crystal & symmetry & system & theory & calculated band gap [eV] \\
\hline
CdZnSeTe(11$\bar{2}$0) surface & R3m, No. 160 & 8.8 Å thick & HSE06@PBE & 2.19 \\